DFT results

At the DFT (PBEsol) level, randomly distributed O interstitials in NiSi2 (#225) (5.8 per 100 lattice sites) (remark: not fully relaxed) shows a density of states at the Fermi level of 0.29 states/(eV atom).